| crystal | space group | functional | remark | result |
|---|---|---|---|---|
| tetragonal SbSe3 | P4/mmm, No. 123 | r2SCAN | without LO-TO splitting | highest Γ-point phonon frequency 116 1/cm |
| Bi2SbTe3 | P3m1 | LDA | - | formation energy per atom -0.15 eV per atom |